Computed values

Crystal, Space group, Functional, Intermediate-to-minimum plasma frequency ratio
K2Lu3Zn6Ge4, "P-3m1, no. 164", r²SCAN, 12.2
Hg24Pb17Se11, Amm2, r²SCAN, 14.3